Simulation summary

Calculations on the reaction O-H* + WF6 → O-WF5* + HF at a full inhibitor layer of acetic acid (bound by AcOH + OH* → C2H3O2* + H2O; 5.4 per nm²) on amorphous Al₂O₃ surface bearing 7.2 OH groups per nm² (lateral cell area: 1.11 nm²) with rev-vdW-DF2//r2SCAN+rVV10 (remark: not checked against measurements; an unconfirmed saddle; one patch of a glass that a learned potential made; the reference layer relaxed to a lower form; the slab has a lower form) yield an apparent activation energy relative to the separated reactants of 2.28 eV, an E_TS − E_IS, with the adsorbed state as initial state (IS) of 2.56 eV and an increase in TS energy caused by the inhibitor, relative to the uninhibited surface, each at its best site of 2.75 eV.
With RPBE//r2SCAN+rVV10, we obtain for the reaction O-H* + SiMe3(NMe2) → O-SiMe3* + HNMe2 (first ligand exchange) on dried amorphous SiO2, with strained, exposed Si and 1.4 free OH per nm² (1.45 nm² slab cell) (remark: r2SCAN+rVV10 missed its lab check on barriers; one patch of a glass that a learned potential made) a TS energy vs. separated reactants of 0.76 eV and a reverse activation energy from the adsorbed products of 0.93 eV.
Calculations on the reaction [CH3S]* + Hf(NMe2)4 → NMe2* + [CH3S]Hf(NMe2)3 (Hf(NMe2)4 = tetrakis(dimethylamido)hafnium) at a full inhibitor layer of methanethiol (bound by MeSH + OH* → CH3S* + H2O; 3.3 per nm²) on amorphous HfO2 with 6.7 OH per nm² (1.19 nm² cell) with HSE06-D3(BJ)//r2SCAN+rVV10 (remark: not checked against measurements; from a constrained structure, not a true saddle; one patch of a glass that a learned potential made; the products lie above the transition state) yield an apparent activation energy relative to the separated reactants of -0.54 eV.
With ωB97M-V//r2SCAN+rVV10, we obtain for the reaction [C4H10O3Si]H* + MoO2Cl2 → [C4H10O3Si]MoO2Cl* + HCl at a full inhibitor layer of butyltrihydroxysilane (bound by Si(nBu)(OH)3 + NH2* → SiC4H11O3* + NH3; 3.4 per nm²) on a-Si₃N₄ surface bearing 4.3 NH₂ groups and 4.3 NH groups per nm² (lateral cell area: 1.16 nm²) (remark: not checked against measurements; an unconfirmed saddle; its edge-sharing tetrahedra may be unusually reactive; one patch of a glass that a learned potential made; the slab has a lower form) an apparent activation energy relative to the separated reactants of 0.05 eV and an E_TS − E_IS, with the adsorbed state as initial state (IS) of 0.74 eV.